According to TASK, (V_O + F) near the interface of amorphous SiO$_{2}$ with overlying monoclinic HfO$_{2}$(001) (within monoclinic HfO$_{2}$, 0.2 Å away from interface no. 1) (remark: one site in one model; the defect moves or rebonds away from this site; includes a wider rearrangement of the stack; its depth differs with its charge; the same calculation in HSE06 missed its lab check) has a CTL (+1/-1) relative to the m-HfO$_{2}$ VBM of 4.25 eV.